Calculated properties

the (101̄0) Ti₆CuGa₂ surface (space group P6̄2m) (18.8 Å thick layer) was studied in r2SCAN meta-GGA, where its density of states N(E) averaged over approximately EF ± 0.2 eV equals 1.131 states/eV per atom.

A freestanding sheet of TiSnSSe₃ (space group Cm) (2-layer slab) was studied in HSE06+D3(BJ), where its density of states N(E) averaged over approximately EF ± 0.2 eV equals 0.106 states/eV per atom.

Within DFT (PBEsol), NbSe₄ (space group P4/mcc) is found to have a density of states N(E) averaged over approximately EF ± 0.2 eV of 0.266 states/eV per atom.

Within r2SCAN meta-GGA, the (100) ThZn₄ surface (space group I4/mmm) (8.4 Å thick layer) is found to have a density of states N(E) averaged over approximately EF ± 0.2 eV of 0.767 states/eV per atom.

Within DFT (PBEsol), the (110) MgY₃Pd₂CuAl₂ surface (space group Amm2) (3.8 Å thick layer) is found to have a density of states N(E) averaged over approximately EF ± 0.2 eV of 0.810 states/eV per atom.

Within r2SCAN meta-GGA, the (001) surface of MnAlSi (space group P4/nmm) (11.4 Å film) is found to have a density of states N(E) averaged over approximately EF ± 0.2 eV of 0.414 states/eV per atom, a spin polarisation near the Fermi level of 20.25 % and a maximum local spin moment of 2.382 μ_B.

Ca₃Y (space group P4/nmm) was studied in DFT (PBEsol), where its density of states N(E) averaged over approximately EF ± 0.2 eV equals 1.350 states/eV per atom.

GdPdSb (space group P6₃mc) was studied in DFT (PBEsol), where its density of states N(E) averaged over approximately EF ± 0.2 eV equals 0.290 states/eV per atom, its spin polarisation near the Fermi level equals -36.47 % and its maximum local spin moment equals 6.973 μ_B.